DFT results

When Al5 S4 Si1 (space group I4/m) (at 12 GPa) is calculated with PBEsol, the DOS within ~0.2 eV of E_F is 0.257 states/eV per atom.

We ran SOGGA11 on Ni7 W1 (space group P-6m2) (+3% uniaxial strain along [1-100]) and found that its DOS within ~0.2 eV of E_F is 1.277 states/eV per atom, its strain energy is 7.092 meV/atom and its σ_uniaxial (tensile > 0) is 6.028 GPa.

When N4 Ta2 V1 W1 (space group P3m1) (-1.2% biaxial strain in the (0001) plane) is calculated with WC, the DOS within ~0.2 eV of E_F is 0.244 states/eV per atom.

When Co4 Ni3 (space group Cm) is calculated with PBEsol, the DOS within ~0.2 eV of E_F is 1.066 states/eV per atom, the spin polarization around the Fermi energy is -71.92 % and the maximum local spin moment is 1.650 μB.

We ran PBEsol on Pd1 Ta1 (space group P4/nmm) (-1.5% biaxial strain in the (001) plane) and found that its DOS within ~0.2 eV of E_F is 0.536 states/eV per atom, its average electron speed at the Fermi level is 4.567 10⁵ m/s, its strain energy is 7.790 meV/atom and its average in-plane normal stress (+ tensile, − compressive) is -4.796 GPa.

When Al2 Co1 Cu1 Rh2 Ti2 (space group P-4m2) is calculated with PBEsol+SOC, the DOS within ~0.2 eV of E_F is 0.643 states/eV per atom, the maximum local spin moment is 0.924 μB and the maximum on-site orbital magnetic moment (absolute value) is 0.035 μB.

When Fe2IrRh3Pt3 (space group Cm) (+1.5% biaxial strain in the (010) plane, other dimensions held) is calculated with r²SCAN (remark: not the ground state), the DOS within ~0.2 eV of E_F is 1.060 states/eV per atom, the spin polarization around the Fermi energy is -2.56 % and the maximum local spin moment is 3.354 μB.

When Co3 Ga2 Ni3 (space group Pmmm) (+3.6% biaxial strain in the (001) plane) is calculated with HSE06 (remark: doubtful: it relaxed to a cell whose proportions differ from the given one's by over 8%), the DOS within ~0.2 eV of E_F is 0.289 states/eV per atom, the spin polarization around the Fermi energy is -11.95 %, the maximum local spin moment is 2.283 μB and the average in-plane normal stress (+ tensile, − compressive) is -0.690 GPa.

We ran r²SCAN on Co4 Mn1 Pt1 (space group P2/m) and found that its DOS within ~0.2 eV of E_F is 0.629 states/eV per atom, its spin polarization around the Fermi energy is -49.55 % and its maximum local spin moment is 3.525 μB.

When ZrRhPdAg (space group Pmmm) (on the lattice of ZrRhPdCu) is calculated with WC, the DOS within ~0.2 eV of E_F is 0.192 states/eV per atom and the average electron speed at the Fermi level is 4.168 10⁵ m/s.

We ran rev-vdW-DF2 on S1 Se3 Ti1 Zr1 (space group Pm) (+1.5% uniaxial strain along [001]) and found that its DOS within ~0.2 eV of E_F is 0.175 states/eV per atom, its strain energy is 1.559 meV/atom and its σ_uniaxial (tensile > 0) is 1.527 GPa.

When Ni3AgIn4 (space group Im-3m) (+0.75% shear strain between [001] and [110]) is calculated with r²SCAN, the DOS within ~0.2 eV of E_F is 0.364 states/eV per atom, the strain energy is 0.134 meV/atom and the σ_shear is 0.364 GPa.

When Mn2 Ni2 Pt3 (space group Cm) is calculated with r²SCAN, the DOS within ~0.2 eV of E_F is 0.698 states/eV per atom, the spin polarization around the Fermi energy is -51.22 % and the maximum local spin moment is 3.976 μB.

When Nb2 Ta1 Ti4 W2 (space group C2/m) is calculated with PBEsol, the DOS within ~0.2 eV of E_F is 1.382 states/eV per atom, the G_Hill is 56.50 GPa, the VRH Young's modulus is 152.8 GPa, the Poisson's ratio ν_H in the Hill approximation is 0.352, the longitudinal sound speed in the polycrystalline material is 4.888 km s⁻¹ and the isotropic aggregate V_S is 2.335 km s⁻¹.

When LuNiGa5 (space group P4/mmm) is calculated with r²SCAN, the DOS within ~0.2 eV of E_F is 0.346 states/eV per atom.

We ran r²SCAN on Mg5Cd (space group Amm2) (remark: doubtful) and found that its DOS within ~0.2 eV of E_F is 0.307 states/eV per atom.